Formula; Symmetry; Method; Result
Fe2O7P2; P-1; r²SCAN+U; T_ord (mean field) 21 K
CCaCl2EuN2; Cm; r²SCAN+U; "T_ord (mean field) 8.1 K; asymptotic Curie temperature 8.1 K; bandwidth of spin-wave excitations 0.96 meV"
GaMnS7Y3; P63; DFT (r2SCAN); "T_ord (mean field) 351 K; bandwidth of spin-wave excitations 36 meV; highest magnon speed 17 km s⁻¹; minimum magnon velocity v_min 0.95 km s⁻¹"
AgNi2O6Te; P1; DFT (r2SCAN); "T_ord (mean field) 145 K; asymptotic Curie temperature -158 K"
KCr3Se3; P63/m; DFT (r2SCAN); T_ord (mean field) 933 K
IMnO2Sr; Cmcm; DFT (r2SCAN); "T_ord (mean field) 209 K; asymptotic Curie temperature -225 K; bandwidth of spin-wave excitations 27 meV; highest magnon speed 11 km s⁻¹"
Fe2Pt2O7; Fd-3m; DFT (r2SCAN); "T_ord (mean field) 116 K; asymptotic Curie temperature -293 K; bandwidth of spin-wave excitations 23 meV"
CoGaLa2; P21/m; DFT (r2SCAN); "T_ord (mean field) 329 K; bandwidth of spin-wave excitations 174 meV; minimum magnon velocity v_min 26 km s⁻¹"
BrCaEuP; R3m; r²SCAN+U; "T_ord (mean field) 11 K; asymptotic Curie temperature 11 K; bandwidth of spin-wave excitations 1.2 meV"
La3MnGaSe7; P63; DFT (r2SCAN); "T_ord (mean field) 292 K; asymptotic Curie temperature -300 K; bandwidth of spin-wave excitations 30 meV; highest magnon speed 15 km s⁻¹"
AgIn5Ti6; Cmmm; DFT (r2SCAN); "T_ord (mean field) 429 K; asymptotic Curie temperature 198 K; minimum magnon velocity v_min 25 km s⁻¹"
CuLaNi4; Cmmm; DFT (r2SCAN); "T_ord (mean field) 60 K; asymptotic Curie temperature 60 K"